* scandium(II) oxide (space group P6$_3$/mmc), fluorine-for-oxygen substitution ($\mathrm{F_{O}}$), 1 in 18: r²SCAN density of electronic states g(E) within roughly 0.4 eV on either side of the Fermi level 0.347 states/eV per atom
* CuTeY$_2$, (010)-cut slab, about 11 Å thick (on the ordered crystal's own axes), with S for the outermost Te: r²SCAN workfunction 2.80 eV
* ClPrTe (space group P4/nmm), selenium-for-chlorine substitution ($\mathrm{Se_{Cl}}$), 12.5% Se: HSE (remark: doubtful: the k-mesh, or the interpolation on it, may be too coarse) M$_{tot}$ per cell 16.25 μB
* α-pentatantalum trisilicide (space group I4/mcm): r2SCAN+rVV10 density of electronic states g(E) within roughly 0.4 eV on either side of the Fermi level 0.336 states/eV per atom
* HgTe$_6$Zn$_5$ (space group P$\bar{4}$m2), neutral zinc self-interstitial ($\mathrm{Zn_{i}}$), 24-atom cell: r²SCAN greatest distance moved by any host atom 2.572 Å
* V5Ga3 (space group I-4m2): N12 density of electronic states g(E) within roughly 0.2 eV on either side of the Fermi level 0.699 states/eV per atom
* AgCu$_2$Sb$_2$Sr (space group P$\bar{3}$m1), (10$\bar{1}$0) surface plane, 15.2 Å film: r²SCAN density of electronic states g(E) within roughly 0.2 eV on either side of the Fermi level 0.431 states/eV per atom
* ILaPt, tellurium-for-iodine substitution ($\mathrm{Te_{I}}$) in a sheet, 1 in 8: MGGAC (remark: doubtful) valence band maximum below the vacuum level 4.94 eV
* GePdPt (space group I$\bar{4}$m2), (100) surface plane, 9.9 Å film: r²SCAN density of electronic states g(E) within roughly 0.2 eV on either side of the Fermi level 0.419 states/eV per atom
* MoSSe (space group R3m): r2SCAN+D3(BJ) cell volume per atom 19.1 A^3/atom
* Y3Sb2S (space group P-3m1): HSEsol density of electronic states g(E) within roughly 0.4 eV on either side of the Fermi level 0.244 states/eV per atom
* Fe2Rh3Cu (space group P-3m1): MACE-MPA-0 (machine-learned potential) (remark: without LO-TO splitting) ω$_{max}$(Γ) 220 cm-1
* La2Ag4ZnAl3 (space group C222), neutral La interstitial, 30-atom cell: vdW-DF2 density of electronic states g(E) within roughly 0.4 eV on either side of the Fermi level 0.583 states/eV per atom
* InAlSbAs (space group P3m1): HISS calculated lowest direct bandgap 0.914 eV
* Ga$_2$Ir$_3$Zn (space group P4/mmm), (110) surface plane, 6.4 Å film: HSE calculated E$_{gap}$ 0.00 eV
* Y2IrNiAl (space group Imm2), (100) surface, 4.1 Å film: r²SCAN surface energy 1.37 J/m²
* Cu$_4$Pt$_3$ (space group R3): GGA-PBEsol density of electronic states g(E) within roughly 0.4 eV on either side of the Fermi level 0.692 states/eV per atom
* CuMg$_7$Si$_4$ (space group Cm), middle pair: DFT-LDA (remark: doubtful: it includes the strain energy of another functional's geometry) defect pairing energy (negative when pairing is favourable) 0.738 eV
* Co$_3$Ni (space group Pm$\bar{3}$m), (111) surface plane, 10.0 Å film: rev-vdW-DF2 net magnetization 1.38 μB/atom
* Ba2SrS3, (100) film, about 11 Å thick ({110} on the underlying cubic axes), with Ra for the outermost Ba: GGA-PBEsol valence band maximum below the vacuum level 3.62 eV
* AgAl$_2$Ti (space group I$\bar{4}$m2), neutral nitrogen interstitial ($\mathrm{N_{i}}$), 36-atom cell: r²SCAN greatest distance moved by any host atom 0.220 Å
* As$_2$Pd$_7$Sb$_2$Zn (space group I4/mmm): GGA-PBEsol lowest zone-centre optic mode frequency (negative when imaginary) 29.50 cm-1
* γ-zirconium monohydride, (101) surface plane, 5.4 Å film: DFT-LDA workfunction 4.35 eV
* ZrCo2P2 (space group P-3m1), (11-20) surface, 5.4 Å film: GGA-PBEsol workfunction 4.39 eV